Calculated properties

1. GaAl3Ti2Lu (space group #42): PET-OMAD-S (machine-learned potential) modulus of rigidity (Hill average) 53.17 GPa, Hill Young's modulus EH 133.4 GPa, frequency of the highest optical mode at Γ in the computed cell 364.5 cm^-1, LuTi2Ga4–LuTi2Al4 mixing energy (I4/mmm endmembers as reference) -4.864 meV per atom, Poisson's ratio (Voigt–Reuss–Hill average) 0.254, aggregate compressional wave velocity VP 5.282 km s⁻¹
2. In3BN2SbP (space group #8): PET-OMAD-S (machine-learned potential) modulus of rigidity (Hill average) 38.55 GPa, Hill Young's modulus EH 100.7 GPa, Poisson's ratio (Voigt–Reuss–Hill average) 0.306, aggregate compressional wave velocity VP 4.785 km s⁻¹, transverse wave speed cT in a polycrystalline solid 2.530 km s⁻¹, Debye temperature from elastic wave velocities 318.5 K